First-principles data

According to r2SCAN+rVV10, the etch step *TiBr2 + *Br → TiBr3(g) (the Ti is an adatom, and takes Br from the terrace) on Ti(0001) bearing 3.4 terrace Br per nm² (1.19 nm² cell) (remark: r2SCAN+rVV10's magnetism here may be an artefact) has a titanium-bromine distance in the transition-state geometry, for the bond that forms of 3.03 angstrom, a r‡(Ti-Br), shorter of two cleaved bonds of 2.92 angstrom, a r‡(Ti-Br), longer of two cleaved bonds of 4.31 angstrom and a lower bound on the magnitude of the transition-state imaginary frequency of 49 cm^-1.